## gas-phase oxidative addition Ir(MeCp) + H2O → IrH(MeCp)(OH)
r2SCAN-D4//ωB97X-D3(BJ) results
remark: the same calculation in ωB97M-V missed its lab check on activation energies; strong spin-orbit coupling is left out
ΔH‡ (298 K, singlet path, vs. separated reactants): -74.7 kJ/mol

## aqueous acid attack by H3O⁺ on cluster-modeled low-k organosilicate (Si(OSiH3)(CH3)2-OSiH3) with hydrolytic Si-O bond rupture, explicit solvation by 3 further H2O, 1 mol dm⁻³ etchant, by an associative mechanism
r2SCAN-D4/SMD//B3LYP-D4 results
remark: this method missed its lab check; probably too high, as the hydronium must stay beside the bond
activation free energy at 25 °C (largest rise from the reactants or any earlier minimum): 90.4 kJ/mol
lg(k/s⁻¹) per bond from Eyring theory at 25 °C and c(etchant) = 1 mol/L: -3.0

## NaCl-type HfC
optB88-vdW//rev-vdW-DF2 results
remark: not checked against measurements
Δ_fH at T = 298 K within the harmonic approximation: -1.050 eV per atom

## clean Cu(110), reaction aniline → C6H6N* + H* (by C-H scission), in-plane cell area 1.08 nm²
r2SCAN+rVV10 results
Bader net atomic charge of the reacting Cu at the saddle point: 0.17 e
Bader net atomic charge of the reacting C at the saddle point: -0.24 e
Bader net atomic charge of the reacting H at the saddle point: -0.09 e